Calculated properties

Task: estimate the r2SCAN meta-GGA result for GaIn2P2Sb [I-4m2].
Answer: formation energy -0.28 eV per atom

Task: estimate the r²SCAN+rVV10 result for antifluorite CoLi6O4.
Answer: computed max. energy gap near E_F 1.674 eV and computed E_LUMO − E_HOMO 1.674 eV